Calculated properties

When a Zn atom (bonded to 4 O; 2.84 Å from the defect) at interstitial H (charge +1; as a hydroxyl; nearest metals Ga at 2.5 Å, Ga at 2.6 Å, Ga at 2.6 Å, Zn at 2.7 Å and In at 2.8 Å) in amorphous In-Ga-Zn-O (In:Ga:Zn = 2:3:1) is calculated with LAK on r²SCAN geometries (remark: such values missed their lab check; a learned potential made the glass), the ⁶⁷Zn C_Q is 18.3 MHz.
We ran r²SCAN on a Zn atom (bonded to 4 O; 2.72 Å from the defect) at interstitial H (charge -1; as H on metal; nearest metals Zn at 1.6 Å, In at 2.6 Å, Zn at 2.7 Å, Ga at 3.1 Å and Zn at 3.1 Å) in amorphous In-Ga-Zn oxide (In:Ga:Zn = 5:1:6) (remark: such values missed their lab check; a learned potential made the glass; usually not the lowest form at this charge; includes a lasting rearrangement of the glass) and found that its ⁶⁷Zn C_Q is 22.7 MHz and its electric field gradient asymmetry parameter is 0.41.
We ran HSE06 on r²SCAN geometries on a Zn atom (bonded to 4 O; 2.90 Å from the defect) at interstitial H (charge +1; as a hydroxyl; nearest metals Ga at 2.5 Å, In at 2.7 Å, Zn at 2.7 Å, Zn at 2.7 Å and Zn at 2.9 Å) in amorphous In-Ga-Zn oxide (In:Ga:Zn = 1:1:2) (remark: such values missed their lab check; a learned potential made the glass) and found that its ⁶⁷Zn C_Q is 28.2 MHz.
We ran r²SCAN on a Zn atom (with a share of the trapped electrons; neighbours O at 2.00, 2.07, 2.14 and 2.25 Å; nearest metal In at 2.65 Å; 2.74 Å from the defect) at interstitial H (charge -1; as a hydroxyl; nearest metals Ga at 2.4 Å, Ga at 2.6 Å, Ga at 2.6 Å, Zn at 2.7 Å and Zn at 2.8 Å) in amorphous In-Ga-Zn-O (In:Ga:Zn = 1:1:4) (remark: such values missed their lab check; a learned potential made the glass; it may ionize in a larger cell; metals trap two of the electrons, and in HSE06 such forms are almost never as stable as charge +1; includes a lasting rearrangement of the glass) and found that its ⁶⁷Zn C_Q is -11.4 MHz and its electric field gradient asymmetry parameter is 0.67.
When a Zn atom (bonded to 4 O; 3.79 Å from the defect) at an O vacancy (charge +2; the missing O was bonded to 2 Ga and 1 Zn; nearest metals Ga at 1.6 Å, Ga at 2.4 Å, Zn at 2.8 Å, Ga at 3.4 Å and Ga at 3.6 Å) in amorphous gallium zinc oxide with an atomic Ga:Zn ratio of 5:1 is calculated with LAK on r²SCAN geometries (remark: such values missed their lab check; a learned potential made the glass), the ⁶⁷Zn C_Q is 11.0 MHz.
When a Zn atom (neighbours O at 1.91, 2.18, 2.34 and 2.38 Å; H at 1.72 Å; nearest metal Ga at 2.97 Å; 1.72 Å from the defect) at an O vacancy holding one H (charge -1; as H on metal; the missing O was bonded to 1 In, 1 Ga and 1 Zn; nearest metals Zn at 2.2 Å, Ga at 2.2 Å, In at 2.5 Å, Ga at 2.8 Å and Zn at 3.1 Å) in amorphous In-Ga-Zn oxide (In:Ga:Zn = 1:4:1) is calculated with HSE06 on r²SCAN geometries (remark: such values missed their lab check; a learned potential made the glass; it may ionize in a larger cell; metals trap two of the electrons, and in HSE06 such forms are almost never as stable as charge +1), the ⁶⁷Zn C_Q is -36.7 MHz and the electric field gradient asymmetry parameter is 0.82.
We ran r²SCAN with semicore states on a Zn atom (bonded to 4 O at 1.94 to 2.00 Å) in amorphous indium zinc oxide with an atomic In:Zn ratio of 1:2 (no defects, quench #4) (remark: such values missed their lab check; a learned potential made the glass) and found that its ⁶⁷Zn C_Q is 18.5 MHz.
When a Zn atom (bonded to 4 O at 1.92 to 2.05 Å) (the higher in coupling of 2 such) in amorphous gallium zinc oxide with an atomic Ga:Zn ratio of 1:5 (no defects, quench #6) is calculated with LAK on r²SCAN geometries (remark: such values missed their lab check; a learned potential made the glass), the ⁶⁷Zn C_Q is 20.2 MHz.
We ran r²SCAN on a Zn atom (neighbours O at 1.85, 1.90 and 1.92 Å; nearest metal Zn at 3.07 Å; 2.31 Å from the defect) at an O vacancy (charge +2; the missing O was bonded to 1 Ga and 3 Zn; nearest metals Zn at 2.3 Å, Zn at 2.5 Å, Zn at 2.6 Å, Ga at 2.8 Å and Zn at 3.2 Å) in amorphous In-Ga-Zn-O (In:Ga:Zn = 1:3:6) (remark: such values missed their lab check; a learned potential made the glass; includes a lasting rearrangement of the glass) and found that its ⁶⁷Zn C_Q is 55.0 MHz and its electric field gradient asymmetry parameter is 0.12.
When a Zn atom (bonded to 4 O; to 5 O without the defect; 3.47 Å from the defect) at an O vacancy holding one H (charge -1; as H on metal; the missing O was bonded to 1 In and 2 Ga; nearest metals Ga at 1.8 Å, In at 2.4 Å, Ga at 2.8 Å, In at 3.4 Å and Ga at 3.5 Å) in amorphous In-Ga-Zn-O (In:Ga:Zn = 3:2:1) is calculated with r²SCAN (remark: such values missed their lab check; a learned potential made the glass; it may ionize in a larger cell; metals trap two of the electrons, and in HSE06 such forms are almost never as stable as charge +1), the ⁶⁷Zn C_Q is -26.5 MHz and the electric field gradient asymmetry parameter is 0.77.
When a Zn atom (bonded to 4 O at 1.89 to 2.02 Å) in amorphous gallium zinc oxide with an atomic Ga:Zn ratio of 1:1 (no defects, quench #6) is calculated with r²SCAN with semicore states (remark: such values missed their lab check; a learned potential made the glass), the ⁶⁷Zn C_Q is 20.7 MHz.
We ran LAK on r²SCAN geometries on a Zn atom (bonded to 4 O; 3.65 Å from the defect) at interstitial H (charge +1; as a hydroxyl; nearest metals Zn at 2.3 Å, In at 2.5 Å, In at 2.5 Å, In at 2.7 Å and In at 2.8 Å) in amorphous indium zinc oxide with an atomic In:Zn ratio of 1:3 (remark: such values missed their lab check; a learned potential made the glass) and found that its ⁶⁷Zn C_Q is -6.2 MHz.
When a Zn atom (bonded to 5 O; 3.98 Å from the defect) at an O vacancy holding one H (charge +1; as H on metal; the missing O was bonded to 4 Zn; nearest metals Zn at 1.9 Å, Zn at 1.9 Å, Zn at 2.1 Å, Zn at 2.6 Å and Zn at 3.2 Å) in amorphous indium zinc oxide with an atomic In:Zn ratio of 1:5 is calculated with LAK on r²SCAN geometries (remark: such values missed their lab check; a learned potential made the glass), the ⁶⁷Zn C_Q is 22.1 MHz.
We ran r²SCAN on a Zn atom (with a share of the trapped electrons; neighbours O at 1.99, 2.03 and 2.07 Å; nearest metal Ga at 2.49 Å; 1.48 Å from the defect) at an O vacancy with one H 3.6 Å away (charge -1; as H on metal; the missing O was bonded to 3 In and 1 Ga; the metals nearest to the vacant site are Zn at 1.5 Å, Ga at 1.6 Å, In at 2.5 Å, Zn at 2.8 Å and Zn at 3.5 Å) in amorphous In-Ga-Zn-O (In:Ga:Zn = 3:1:2) (remark: such values missed their lab check; a learned potential made the glass; it may ionize in a larger cell; metals trap two of the electrons, and in HSE06 such forms are almost never as stable as charge +1) and found that its ⁶⁷Zn C_Q is -12.3 MHz and its electric field gradient asymmetry parameter is 0.35.
When a Zn atom (bonded to 5 O; 2.69 Å from the defect) at interstitial H (charge -1; as H on metal; nearest metals In at 1.8 Å, In at 2.0 Å, Zn at 2.5 Å, Zn at 2.7 Å and In at 2.9 Å) in amorphous In-Ga-Zn-O (In:Ga:Zn = 5:1:3) is calculated with HSE06 on r²SCAN geometries (remark: such values missed their lab check; a learned potential made the glass; usually not the lowest form at this charge), the ⁶⁷Zn C_Q is -14.5 MHz.
We ran r²SCAN on a Zn atom (bonded to 4 O; 3.96 Å from the defect) at an O vacancy with one H 3.8 Å away (charge -1; as H on metal; the missing O was bonded to 2 Ga and 1 Zn; the metals nearest to the vacant site are Zn at 1.7 Å, Ga at 1.8 Å, Zn at 2.1 Å, Zn at 2.4 Å and Zn at 2.8 Å) in amorphous gallium zinc oxide with an atomic Ga:Zn ratio of 1:2 (remark: such values missed their lab check; a learned potential made the glass; metals trap two of the electrons, and in HSE06 such forms are almost never as stable as charge +1) and found that its ⁶⁷Zn C_Q is 15.9 MHz and its electric field gradient asymmetry parameter is 0.59.
When a Zn atom (bonded to 5 O; 3.82 Å from the defect) at an O vacancy holding one H (charge +1; as H on metal; the missing O was bonded to 3 In and 1 Zn; nearest metals In at 2.3 Å, In at 2.4 Å, In at 2.4 Å, Zn at 2.7 Å and In at 2.9 Å) in amorphous In-Zn oxide (In:Zn = 2:1) is calculated with LAK on r²SCAN geometries (remark: such values missed their lab check; a learned potential made the glass; the structure isn't a minimum in HSE06; includes a lasting rearrangement of the glass), the ⁶⁷Zn C_Q is 12.8 MHz.
We ran r²SCAN on a Zn atom (bonded to 4 O; 3.23 Å from the defect) at an O vacancy (charge +2; the missing O was bonded to 1 In and 2 Zn; nearest metals Zn at 2.0 Å, Zn at 2.1 Å, In at 2.3 Å, Zn at 3.2 Å and In at 3.6 Å) in amorphous indium zinc oxide with an atomic In:Zn ratio of 5:1 (remark: such values missed their lab check; a learned potential made the glass) and found that its ⁶⁷Zn C_Q is 13.2 MHz and its electric field gradient asymmetry parameter is 0.69.
We ran r²SCAN on a Zn atom (bonded to 4 O; 3.72 Å from the defect) at an O vacancy holding one H (charge -1; as H on metal; the missing O was bonded to 1 In, 1 Ga and 1 Zn; nearest metals Ga at 1.6 Å, In at 1.9 Å, Zn at 1.9 Å, Ga at 3.2 Å and In at 3.5 Å) in a-InGaZnO4 (cooling rate 3 K/ps) (remark: such values missed their lab check; a learned potential made the glass; metals trap two of the electrons, and in HSE06 such forms are almost never as stable as charge +1; includes a lasting rearrangement of the glass) and found that its ⁶⁷Zn C_Q is -34.0 MHz and its electric field gradient asymmetry parameter is 0.33.
We ran LAK on r²SCAN geometries on a Zn atom (bonded to 4 O at 1.93 to 2.27 Å) in amorphous In-Ga-Zn oxide (In:Ga:Zn = 2:1:3) (defect-free, quenched sample 6) (remark: such values missed their lab check; a learned potential made the glass) and found that its ⁶⁷Zn C_Q is 27.2 MHz.
When a Zn atom (bonded to 4 O; 3.71 Å from the defect) at an O vacancy (charge +2; the missing O was bonded to 2 In, 1 Ga and 1 Zn; nearest metals Ga at 2.1 Å, Zn at 2.4 Å, In at 2.4 Å, In at 2.7 Å and Ga at 3.0 Å) in amorphous In-Ga-Zn oxide (In:Ga:Zn = 2:1:2) is calculated with LAK on r²SCAN geometries (remark: such values missed their lab check; a learned potential made the glass; includes a lasting rearrangement of the glass), the ⁶⁷Zn C_Q is 31.6 MHz.
When a Zn atom (bonded to 4 O at 1.96 to 2.16 Å) in amorphous gallium zinc oxide with an atomic Ga:Zn ratio of 2:1 (no defects, quench #4) is calculated with LAK on r²SCAN geometries (remark: such values missed their lab check; a learned potential made the glass; the sign means little, as η is near 1), the ⁶⁷Zn C_Q is 17.5 MHz.
We ran LAK on r²SCAN geometries on a Zn atom (bonded to 5 O; 3.62 Å from the defect) at an O vacancy holding two H (charge +2; as one H on metal and a hydroxyl; the missing O was bonded to 2 Ga and 2 Zn; nearest metals Zn at 1.5 Å, Ga at 1.9 Å, Zn at 2.2 Å, Ga at 2.3 Å and Ga at 3.3 Å) in amorphous In-Ga-Zn-O (In:Ga:Zn = 1:3:2) (remark: such values missed their lab check; a learned potential made the glass) and found that its ⁶⁷Zn C_Q is -13.3 MHz.
When a Zn atom (bonded to 4 O; 3.70 Å from the defect) at an O vacancy (charge 0; the missing O was bonded to 2 In and 2 Zn; nearest metals Zn at 1.7 Å, In at 1.8 Å, In at 2.1 Å, Zn at 2.3 Å and Zn at 3.0 Å) in amorphous indium zinc oxide with an atomic In:Zn ratio of 1:1 is calculated with HSE06 on r²SCAN geometries (remark: such values missed their lab check; a learned potential made the glass), the ⁶⁷Zn C_Q is 23.9 MHz.